Simulation summary

Calculations on the reaction Ru(C6H6)(chd) → Ru(C6H6)* + chd (with further changes of bonds; Ru(C6H6)(chd) = (benzene)(1,3-cyclohexadiene)ruthenium) on a-SiO₂ with an OH site density of 4.1 sites/nm² (A = 1.45 nm² per cell) with r²SCAN+rVV10 (remark: not checked against measurements; one patch of a glass that a learned potential made; other bonds change too; the slab has a lower form) yield a reaction energy (from the separated reactants to the separated products) of 1.42 eV.

With r²SCAN+rVV10, we obtain for the reaction HfCp(NMe2)3 → Hf(C5H5)(NMe2)2* + NMe2* (HfCp(NMe2)3 = (cyclopentadienyl)tris(dimethylamido)hafnium) at a full inhibitor layer of butanal (bound by butanal → C4H7O* + ½ H2; 3.8 per nm²), less one molecule per cell, on Ru(0001) (clean surface) (A = 1.57 nm² per cell) (remark: not checked against measurements; the inhibitors move aside, over an unknown barrier) a reaction energy (from the separated reactants to the adsorbed products) of -0.99 eV.

Calculations on Oᵢ in monoclinic ZrO₂ (#14) (charge -2, atom: O with 3 Zr at 2.09 to 2.20 Å and 5 O at 2.36 to 2.62 Å, part of the defect) with r2SCAN yield a Bader charge of O (ground state) of -1.27 e.

With HSE06 on r²SCAN geometries, we obtain for an O atom (neighbours Ga at 1.85 Å (which has 4 O), Ga at 1.89 Å (3 O), Zn at 2.01 Å (4 O); 2.94 Å from the defect) at an O vacancy (charge +1; the missing O was bonded to 1 In and 2 Ga; nearest metals Ga at 1.7 Å, In at 1.8 Å, Ga at 2.5 Å, Zn at 3.4 Å and In at 3.4 Å) in amorphous InGaZnO4 of low density (5.53 g/cm³) (remark: a learned potential made the glass; this form is never the stable one in HSE06) a net s spin on the atom (in its PAW sphere) of 0.010 electrons and a net p spin on the atom (in its PAW sphere) of 0.059 electrons.

With r²SCAN+rVV10, we obtain for SiMe3(NEt2) adsorbed on bare θ-TaN(0001), ending in Ta (coverage 1.12 per nm², intact) (remark: the surface is metastable, as it has a lower form; at best metastable, as a reacted form is lower in r2SCAN+rVV10) a net Bader charge on the adsorbate of -0.22 e and a work function change on adsorption of -1.99 eV.

Calculations on Au_Si in β-Si₃N₄ (lowest formation energy configuration for each q) with r2SCAN (remark: the spin is unsure; not checked against measurements) yield a relaxation volume (charge -1, Fermi level at the valence band top) of 11.2 Å³, a relaxation volume (charge -1, Fermi level at the conduction band bottom) of 8.9 Å³, a slope of the formation energy with tensile biaxial strain in the (001) plane (charge -1, Fermi level at the valence band top) of -273 meV/%, a slope of the formation energy with tensile strain under uniaxial stress along [100] (charge -1, Fermi level at the valence band top, minimum over orientations) of -166 meV/% and a slope of the formation energy with tensile strain under uniaxial stress along [100] (charge -1, Fermi level at the valence band top, maximum over orientations) of -3 meV/%.

Calculations on AlH₂(Me-amd)* → AlH₂* + Me-amd* on RhAl(110) (Al/Rh termination) (Me-amd: N,N'-dimethylacetamidinate) with optB88-vdW//rev-vdW-DF2 (remark: the same calculation in rev-vdW-DF2 missed its lab check; only an estimate, as no saddle converged; further bonds break past the saddle) yield an activation barrier from the adsorbed reactant of 1.93 eV and an energy of the transition state relative to the gas-phase reactant of -1.33 eV.

Calculations on the reaction B-C + NH3 → B-NH2 + H-C of one molecule with one B-C bond in a-SiBCN containing 8 at.% H (Si₂₈B₂₄N₅₄C₈H₁₀ cell) (for cleavage of one typical 1.55 Å bond between the attacked B center with 2 N and 1 C ligands and a leaving C shared by 2 B and 2 Si at 99, 111 and 118 degrees to that bond) with transition-state theory on r²SCAN+rVV10 (remark: not checked against measurements; the glass is a bond-switching model; other bonds change too; this glass's gap and easiest reactions may be those of defects; no tunnelling or back reaction) yield a log10 of the rate per bond in s⁻¹ (in equilibrium with the gas at 1 bar, 400 °C) of -7.6 and a log10 of the rate per bond in s⁻¹ (in equilibrium with the gas at 1 bar, 900 °C) of -1.8.

With r2SCAN, we obtain for a Zn atom (bonded to 3 O; to 4 O without the defect; 1.72 Å from the defect) at an O vacancy (charge 0; the missing O was bonded to 1 In and 3 Zn; nearest metals Zn at 1.7 Å, In at 1.9 Å, Zn at 2.1 Å, Zn at 2.4 Å and Zn at 3.2 Å) in amorphous ternary oxide containing indium and zinc in a mole ratio of 1 to 3 (remark: not checked against measurements; a learned potential made the glass; it may ionize in a larger cell; with the core hole its sign may differ) an initial-state Zn 1s binding-energy shift (relative to its element's mean in the defect-free film) of 0.69 eV and an initial-state Zn 1s binding-energy shift (relative to the same atom without the defect) of 0.81 eV.

Calculations on the reaction Al(Me-amd)(CH3)* → Al(CH3)* + Me-amd* on Al-terminated RuAl(100) (Me-amd: N,N'-dimethylacetamidinate) with harmonic transition-state theory on rev-vdW-DF2 (remark: this method missed its lab check on barriers) yield a log10 of the forward rate constant in s⁻¹ (200 °C) of 6.8, a log10 of the forward rate constant in s⁻¹ (300 °C) of 8.1, a log10 of the forward rate constant in s⁻¹ (400 °C) of 9.1 and a log10 of the backward rate constant in s⁻¹ (300 °C, per site at unit coverages) of 10.7.

With r2SCAN, we obtain for Hf_Al in sapphire (Al₂O₃) (total spin moment of 0 μB in the +1 charge state and 1 μB in the 0 charge state) (remark: such values missed their lab check) a relaxation energy (charge +1, from the geometry of charge 0) of 1.11 eV, a Huang Rhys factor (charge +1, from the geometry of charge 0) of 15, an effective phonon energy (charge +1, along the +1/0 configuration coordinate) of 61 meV, a relaxation energy (charge 0, from the geometry of charge +1) of 1.07 eV, a Huang Rhys factor (charge 0, from the geometry of charge +1) of 15 and an effective phonon energy (charge 0, along the +1/0 configuration coordinate) of 60 meV.

Calculations on an isolated pair of neutral Sc and Fe atoms (lowest electronic state found, relative to the separate atoms) with scalar-relativistic MP2 (remark: not checked against measurements) yield an interaction energy (0.6 Å apart) of 529.0 eV, an interaction energy (0.7 Å apart) of 280.1 eV, an interaction energy (0.8 Å apart) of 154.3 eV, an interaction energy (0.9 Å apart) of 87.19 eV, an interaction energy (1 Å apart) of 48.54 eV and an interaction energy (1.4 Å apart) of -2.434 eV.

Calculations on the reaction Cl* + H* → HCl(g) (recombinative desorption) at the two atoms of one dimer (Si-Cl and Si-H) on otherwise clean Si(001)-2×1 with one Sb atom replacing the atom at the nearest equivalent top site not bonded to the site (A = 2.36 nm² per surface cell) with HSE06-D3(BJ)//r²SCAN+rVV10 (remark: not checked against measurements) yield a reaction energy (to the separated products) of 2.92 eV, a reaction energy (to the adsorbed products, before desorption) of 2.57 eV and a desorption energy of the gaseous product of 0.35 eV.

Calculations on the reaction O-H* + HfI4 → O-HfI3* + HI at a full inhibitor layer of ethanol (bound by EtOH + OH* → C2H5O* + H2O; 5.9 per nm²), less one molecule per cell, on amorphous HfO2 with 6.7 OH per nm² (1.19 nm² cell, gas at 10 Pa) with transition-state theory on ωB97M-V//r²SCAN+rVV10 (remark: not checked against measurements; a lower path may exist; an unconfirmed saddle; one patch of a glass that a learned potential made; with estimated vibrations) yield a log10 of the rate constant of the reaction from the adsorbed state in s⁻¹ (250 °C) of -0.3.

Calculations on trichloro(cyclopentadienyl)hafnium adsorbed on a full inhibitor layer of butanethiol (bound by BuSH → C4H9S* + ½ H2; 6.1 per nm²) on bare Cu(111) (1.48 nm² cell, gas at 10 Pa) with transition-state theory on r²SCAN+rVV10 (remark: not checked against measurements; with estimated vibrations) yield a log10 of the equilibrium fractional coverage by the intact molecule, ignoring reactions (250 °C) of -11.3.

Calculations on La on Hf's site in a stack of amorphous HfO₂ between Ti₃AlC(001) electrodes (2.7 angstrom from the electrode's outer atomic plane at interface no. 1, bonding partners 1 Al and 5 O, 7.2×10¹³ per square centimetre) with LAK (remark: one site in one model; only its sign was checked against measurements) yield a shift of the electron barrier (positive if the effective work function rises) of 0.11 eV.

With r2SCAN, we obtain for a gallium dangling bond back-bonded to three nitrogen atoms near the interface of Al₂O₃ with the (0001) surface of Al₀.₂₅Ga₀.₇₅N (0.9 Å into the Al0.25Ga0.75N from interface 1, the Ga face, (0001), of Al0.25Ga0.75N against Al2O3, total charge 0, reaction: Ga• + HF → Ga-F + H) (remark: one path at one site in one model; the released atom ends up bonded, not free; the reactants have a lower arrangement; only H's modes are counted; not checked against measurements) a zero-point correction to the forward barrier (with hydrogen) of -0.183 eV, a zero-point correction to the forward barrier (with deuterium) of -0.129 eV, a zero-point correction to the reverse barrier (with hydrogen) of -0.010 eV, a zero-point correction to the reverse barrier (with deuterium) of -0.007 eV, a zero-point correction to the reaction energy (with hydrogen) of -0.173 eV and a zero-point correction to the reaction energy (with deuterium) of -0.122 eV.

With RPBE//rev-vdW-DF2, we obtain for the C₆H₆-covered Si-terminated (101̄1) surface of hexagonal MoSi₂ (in-plane cell area 1.07 nm²) (remark: not checked against measurements; the surface itself rearranges; at best metastable in rev-vdW-DF2; a forced packing, past saturation) a mean adsorption energy per adsorbate (negative if bound) (3.7 per nm²) of 1.83 eV.

With HSE06, we obtain for interstitial Si in wurtzite AlN (P63mc) a distance from the Si atom to its nearest neighbour, N (charge +2) of 1.78 Å, a distance from the Si atom to its nearest neighbour, N (charge 0) of 1.67 Å, a distance from the Si atom to its nearest neighbour, N (charge -1) of 1.72 Å and a distance from the Si atom to its nearest neighbour, N (charge -2) of 1.80 Å.

With PBEsol (partly with r²SCAN force constants) + T-matrix and Boltzmann transport, we obtain for Ge_Ga in 3C-GaP (defects of charge +1 at 1 × 10²⁰ cm⁻³, no scattering by free electrons or holes) (remark: the same calculation in r2SCAN missed its lab check on dopants that give free carriers; the defect's scattering is probably a little low) a mean phonon-defect scattering rate from the force-constant change alone (0.5 THz) of 0.00065 ns⁻¹, a mean phonon-defect scattering rate from the force-constant change alone (1 THz) of 0.011 ns⁻¹, a mean phonon-defect scattering rate from the force-constant change alone (1.5 THz) of 0.067 ns⁻¹, a mean phonon-defect scattering rate from the force-constant change alone (2 THz) of 0.56 ns⁻¹ and a mean phonon-defect scattering rate from the force-constant change alone (3 THz) of 12 ns⁻¹.

With r2SCAN, we obtain for interstitial Cl in 3C-SiC (F-43m) (in the lowest form on its migration path) (remark: a rival form or path lies close; not checked against measurements) a lowest principal value of the elastic dipole (positive if it expands the crystal) (charge +1, Fermi level at the valence band top) of 10.1 eV, a middle principal value of the elastic dipole (positive if it expands the crystal) (charge +1, Fermi level at the valence band top) of 14.0 eV and a highest principal value of the elastic dipole (positive if it expands the crystal) (charge +1, Fermi level at the valence band top) of 52.1 eV.

With harmonic transition-state theory on optB88-vdW//rev-vdW-DF2, we obtain for the Mo(NH)Br(a) + H(a) → Mo(NH)(a) + HBr(a) step on a β-Mo₂N(001) slab with both Mo and N in the terminating layer (remark: the same calculation in rev-vdW-DF2 missed its lab check on barriers; probably too high; only an estimate, as no saddle converged) a log10 of the forward rate constant in s⁻¹ (200 °C, per site at unit coverages) of -16.0, a log10 of the forward rate constant in s⁻¹ (300 °C, per site at unit coverages) of -10.7 and a log10 of the forward rate constant in s⁻¹ (400 °C, per site at unit coverages) of -6.9.

With HSE06 on r²SCAN geometries, we obtain for an O atom (bonded to 3 Ga at 1.81 to 1.88 Å) in amorphous Ga2O3 (defect-free, quenched sample 1) (remark: such values missed their lab check; a learned potential made the glass) a quadrupole coupling C_Q of ¹⁷O of 5.32 MHz.

Calculations on gaseous SeO2F (name: fluorodioxoselenium) with r²SCAN-D4//ωB97X-D3(BJ) (remark: not checked against measurements) yield a vertical ionization energy of 11.89 eV, an adiabatic ionization energy (the cation is rearranged) of 10.93 eV, a vertical electron affinity of 3.65 eV and an anion vertical detachment energy of 4.29 eV.